| Formula | Space group | System | Theory | Density of states within about 0.4 eV of the Fermi energy [states/eV per atom] |
|---|---|---|---|---|
| pentatitanium trisilicide | P6$_3$/mcm | Cu$_{\mathrm{Si}}$ defect, 16.7% Cu-doped | PBEsol | 0.825 |
| TiZr$_3$Hf$_4$ | Pmn2$_1$ | Nb$_{\mathrm{Zr}}$ defect (site 1 of 2), 1 out of 12 | HSE06 | 0.690 |